{"formula": "Rb2U3HfO12 (rubidium uranium hafnium oxide)", "sg": "R-3m", "xc": "r2SCAN", "nearest neighbours (U–O) [Å]": 2.00, "nearest neighbours (Hf–O) [Å]": 2.07, "nearest neighbours (Rb–O) [Å]": 3.40}
{"formula": "NaMn2Cl5 (sodium manganese chloride)", "sg": "Cmcm", "xc": "r²SCAN+U+rVV10", "nearest neighbours (Mn–Cl) [Å]": 2.27, "nearest neighbours (Na–Cl) [Å]": 2.63}
{"formula": "TlCu4F7", "sg": "Immm", "xc": "r2SCAN", "nearest neighbours (Cu–F) [Å]": 1.91, "nearest neighbours (Tl–F) [Å]": 2.87}
{"formula": "Ca2SiS8O28", "sg": "P21/c", "xc": "r2SCAN", "nearest neighbours (S–O) [Å]": 1.42, "nearest neighbours (Si–O) [Å]": 1.77, "nearest neighbours (Ca–O) [Å]": 2.36}
{"formula": "SrNi2TeO6", "sg": "R3", "xc": "r²SCAN+U", "nearest neighbours (Te–O) [Å]": 1.93, "nearest neighbours (Ni–O) [Å]": 2.03, "nearest neighbours (Sr–O) [Å]": 2.38}
{"formula": "Ca6Ag5Si", "sg": "Cmmm", "xc": "r2SCAN", "nearest neighbours (Ca–Si) [Å]": 3.11, "nearest neighbours (Ca–Ag) [Å]": 3.14}
{"formula": "Ag3AuIn2", "sg": "Cmmm", "xc": "r2SCAN", "nearest neighbours (Au–In) [Å]": 2.90, "nearest neighbours (Ag–In) [Å]": 2.94, "nearest neighbours (Ag–Ag) [Å]": 2.96}
{"formula": "Dy5Ge3B", "sg": "P63/mcm", "xc": "r2SCAN", "nearest neighbours (Dy–B) [Å]": 2.58, "nearest neighbours (Dy–Ge) [Å]": 2.99}
{"formula": "CuPtAsO6", "sg": "C2/c", "xc": "r²SCAN+U", "nearest neighbours (As–O) [Å]": 1.83, "nearest neighbours (Pt–O) [Å]": 1.95, "nearest neighbours (Cu–O) [Å]": 2.02}
{"formula": "NaScPaSe4 (sodium scandium protactinium selenide)", "sg": "Imma", "xc": "r²SCAN+rVV10", "nearest neighbours (Sc–Se) [Å]": 2.72, "nearest neighbours (Na–Se) [Å]": 2.78, "nearest neighbours (Pa–Se) [Å]": 2.85}
{"formula": "Ca4Ga3Si (calcium gallium silicide)", "sg": "Pmm2", "xc": "r2SCAN", "nearest neighbours (Ga–Ga) [Å]": 2.53, "nearest neighbours (Ga–Si) [Å]": 2.56, "nearest neighbours (Ca–Si) [Å]": 3.15, "nearest neighbours (Ca–Ga) [Å]": 3.16}
{"formula": "Ti2Mn4Ge3C3", "sg": "C2/c", "xc": "r2SCAN", "nearest neighbours (Mn–C) [Å]": 2.04, "nearest neighbours (Ti–C) [Å]": 2.07, "nearest neighbours (Mn–Ge) [Å]": 2.61}
{"formula": "CuGe13Si17P", "sg": "Pm", "xc": "r2SCAN", "nearest neighbours (Si–P) [Å]": 2.27, "nearest neighbours (Cu–P) [Å]": 2.28, "nearest neighbours (Cu–Si) [Å]": 2.32, "nearest neighbours (Si–Si) [Å]": 2.34, "nearest neighbours (Ge–Si) [Å]": 2.38}
{"formula": "AgCuF3", "sg": "P63/mmc", "xc": "r2SCAN", "nearest neighbours (Cu–F) [Å]": 1.85, "nearest neighbours (Ag–F) [Å]": 2.44}
{"formula": "Sc-Ru-Sn compound Sc2RuSn", "sg": "P4/mmm", "xc": "r2SCAN", "nearest neighbours (Sc–Ru) [Å]": 2.75, "nearest neighbours (Sc–Sn) [Å]": 3.20}
{"formula": "Ca3Ni6As5 (calcium nickel arsenide)", "sg": "Pmmn", "xc": "r2SCAN", "nearest neighbours (Ni–As) [Å]": 2.33, "nearest neighbours (Ni–Ni) [Å]": 2.48, "nearest neighbours (Ca–As) [Å]": 2.96, "nearest neighbours (Ca–Ni) [Å]": 2.99}
{"formula": "Mg-In-Sn-Bi compound MgInSnBi", "sg": "P4mm", "xc": "r²SCAN+rVV10", "nearest neighbours (Mg–Sn) [Å]": 3.13, "nearest neighbours (Mg–Bi) [Å]": 3.22, "nearest neighbours (In–Sn) [Å]": 3.35}
{"formula": "BaCu2Si (barium copper silicide)", "sg": "Pmmn", "xc": "r2SCAN", "nearest neighbours (Cu–Cu) [Å]": 2.43, "nearest neighbours (Cu–Si) [Å]": 2.45, "nearest neighbours (Ba–Cu) [Å]": 3.14}
{"formula": "Rb2SrNpTe4 (rubidium strontium neptunium telluride)", "sg": "P2/m", "xc": "r²SCAN+rVV10", "nearest neighbours (Np–Te) [Å]": 3.04, "nearest neighbours (Sr–Te) [Å]": 3.29, "nearest neighbours (Rb–Te) [Å]": 3.56}
{"formula": "CaP3O9", "sg": "C2221", "xc": "r2SCAN", "nearest neighbours (P–O) [Å]": 1.48, "nearest neighbours (Ca–O) [Å]": 2.40}
{"formula": "Sr-Ca-Mg compound Sr3CaMg2", "sg": "P4/mmm", "xc": "r2SCAN", "nearest neighbours (Sr–Mg) [Å]": 3.62, "nearest neighbours (Sr–Ca) [Å]": 4.12}
{"formula": "C32H16F12N6O4S8Zn", "sg": "P-1", "xc": "r²SCAN+rVV10", "nearest neighbours (Zn–O) [Å]": 2.07}
{"formula": "KNO2", "sg": "P21/c", "xc": "r2SCAN", "nearest neighbours (N–O) [Å]": 1.26, "nearest neighbours (K–O) [Å]": 2.75}
{"formula": "Zr2CoP (zirconium cobalt phosphide)", "sg": "Amm2", "xc": "r2SCAN", "nearest neighbours (Co–P) [Å]": 2.39, "nearest neighbours (Zr–Co) [Å]": 2.68, "nearest neighbours (Zr–P) [Å]": 2.71}
{"formula": "C26H24N6O4", "sg": "P-1", "xc": "r²SCAN+rVV10", "nearest neighbours (H–N) [Å]": 1.04, "nearest neighbours (C–H) [Å]": 1.08, "nearest neighbours (C–O) [Å]": 1.25, "nearest neighbours (N–N) [Å]": 1.26, "nearest neighbours (C–C) [Å]": 1.38}
{"formula": "Fr2NaCaF6 (francium sodium calcium fluoride)", "sg": "Fm-3m", "xc": "r2SCAN", "nearest neighbours (Ca–F) [Å]": 2.24, "nearest neighbours (Na–F) [Å]": 2.30, "nearest neighbours (Fr–F) [Å]": 3.21}
{"formula": "Ba2YIn2Bi4", "sg": "C2/m", "xc": "r²SCAN+rVV10", "nearest neighbours (In–Bi) [Å]": 2.96, "nearest neighbours (Y–Bi) [Å]": 3.19, "nearest neighbours (Ba–Bi) [Å]": 3.60}
{"formula": "Tl2Hg2PtBr8 (thallium mercury platinum bromide)", "sg": "C2/m", "xc": "r²SCAN+rVV10", "nearest neighbours (Pt–Br) [Å]": 2.44, "nearest neighbours (Hg–Br) [Å]": 2.47, "nearest neighbours (Tl–Br) [Å]": 3.36}
{"formula": "Ca2Rh4ZnGe3 (calcium rhodium zinc germanide)", "sg": "P-4m2", "xc": "r2SCAN", "nearest neighbours (Rh–Ge) [Å]": 2.43, "nearest neighbours (Rh–Zn) [Å]": 2.48, "nearest neighbours (Ca–Rh) [Å]": 3.19}
{"formula": "Sc-Fe-Ag compound Sc4FeAg3", "sg": "P4/mmm", "xc": "r2SCAN", "nearest neighbours (Sc–Fe) [Å]": 2.80, "nearest neighbours (Sc–Ag) [Å]": 2.94}
{"formula": "C11H9N5OS", "sg": "P-1", "xc": "r²SCAN+rVV10", "nearest neighbours (C–S) [Å]": 1.64}
{"formula": "K2NaAs2 (potassium sodium arsenide)", "sg": "C2/c", "xc": "r²SCAN+rVV10", "nearest neighbours (As–As) [Å]": 2.40, "nearest neighbours (Na–As) [Å]": 3.02, "nearest neighbours (K–As) [Å]": 3.36}